Simulation summary

At the HSE06+D3(BJ)//r2SCAN+rVV10 level, a single Ni adatom on bare Si(100), with buckled dimers (p(2×2)) (remark: the same calculation in r2SCAN+rVV10 missed its lab check on metal adatoms; the adatom is metastable, as it's lower once it enters or rearranges the surface; it lies within the top layers, so is no ordinary adatom; D3's coefficients switch near this geometry) shows an energy change on adsorbing an isolated atom on the surface (negative if bound) of -2.753 eV.
At the r2SCAN+rVV10 level, perovskite-type NaTaO3 ((110) film, biaxial ε_∥ = -2%, SG Pnma) (remark: not checked against measurements) shows a mean bond distance around Na of 2.451 Å, a shortest Na–X bond (X = any bonded atom) of 2.283 Å, an ECN of Na of 7.2, a maximum displacement d_max of Na from its ideal site of 0.22 Å, a mean bond distance around Ta of 1.973 Å and a shortest Ta–X bond (X = any bonded atom) of 1.958 Å.
At the DD-PBE0 on HSE06 geometries level, B on Si's site next to Ti on Si's site in beta-Si3N4 in P63/m (charge 0, spin 1/2, about Cs symmetry, nucleus: Si with 4 N at 1.73 to 1.74 Å, 3.36 Å from the atom with the most spin, mean of 2 alike) (remark: the isotropic part lacks core polarization) shows an isotropic hyperfine interaction with the ²⁹Si nucleus of 3.71 MHz and an A_dip(²⁹Si) (A∥ = A_iso + 2A_dip) of -0.45 MHz.
According to PBE0-D3(BJ) on r2SCAN+rVV10 geometries, one HCl molecule in organosilicate glass (SiCOH) with one methyl group to three Si (modelled as Si30C10O55H30) (at one cell's bottleneck, centred 1.07 Å from the nearest atom of the undisturbed glass, closest contact H to O 1.76 Å) (remark: not checked against measurements; the glass is a bond-switching model; one of the path's saddles is unconfirmed, so the barrier may be too low; the top is approximate, as no saddle converged) has a permeation energy barrier ΔE_perm (top of the easiest pathway through the glass, with the free gas as zero) of 0.30 eV and a migration energy E_m (deepest site to the peak of the lowest-barrier path across the glass) of 0.74 eV.